DFT results

| Formula | Space group | Functional | Result |
|---|---|---|---|
| LaAcPa2O8 | I-4m2, tetragonal | r2SCAN | per-atom electron population of the occupied La(5d) states 1.1; centre of gravity of the occupied La 5d states with respect to the top of the valence band -2.44 eV; per-atom electron population of the occupied La(4f) states 0.2; centre of gravity of the occupied La 4f states with respect to the top of the valence band -1.27 eV; per-atom electron population of the occupied Ac(6d) states 1.1; centre of gravity of the occupied Ac 6d states with respect to the top of the valence band -2.42 eV |
| NiOTe | P4/nmm | r2SCAN | ΔH_f -0.50 eV atom⁻¹ |